Simulation summary

wurtzite magnesium telluride, +1.5% biaxial strain in the (10-10) plane by GGA-PBE → average electron effective mass 0.17 m₀
Mg3Zn5O8 (Cm), -1.5% biaxial strain in the (100) plane by GGA-PBEsol → average electron effective mass 0.23 m₀
YNbO4 (yttrium niobate) (P-4m2), at 6 GPa by GGA-PBEsol (remark: doubtful) → average electron effective mass 0.59 m₀
Na2KS3 (Amm2), +2.25% uniaxial strain along [100] by vdW-DF-cx → average electron effective mass 0.52 m₀
ZnSnO3 (zinc metastannate) (R3c), +1.5% uniaxial strain along [0001] by GGA-PBE → average electron effective mass 0.17 m₀
MgZnSe2 (P3m1) by LDA → average electron effective mass 0.11 m₀
SnO2 (tin dioxide) (P42/nmc) by GGA-PBEsol → average electron effective mass 0.15 m₀; vs observed: SnO2 (rutile, P42/mnm): electron mass = 0.24 m_e
SnSi4C5 (I-4m2), +0.75% biaxial strain in the (100) plane by LDA → average electron effective mass 0.30 m₀
Nb2SnO6 (P-3m1), at 6 GPa by GGA-PBEsol (remark: doubtful) → average electron effective mass 1.50 m₀
Li7TaO6 (R3) by GGA-PBEsol (remark: doubtful: the differences between the cells may be largely numerical noise or rounding) → average electron effective mass 2.32 m₀
Bi2Sb4SeTe8 (Cm) by LDA (remark: doubtful: the gap is so narrow that the bands may be inverted) → average electron effective mass 0.11 m₀
KLaZr2O6 (Pmma), +1.5% biaxial strain in the (001) plane, other dimensions held by GGA-PBE (remark: doubtful) → average electron effective mass 0.74 m₀
GeSiO4 (F-43m) by PBE+rVV10L → average electron effective mass 0.47 m₀
K2TaNbO6 (R3m), -1.5% biaxial strain in the (0001) plane by rev-vdW-DF2 → average electron effective mass 0.44 m₀
Re3S4Cl (P-1) by LDA (remark: doubtful) → average electron effective mass 1.16 m₀
BiSbTe3, free-standing 2D crystal by GGA-PBEsol → average electron effective mass 0.09 m₀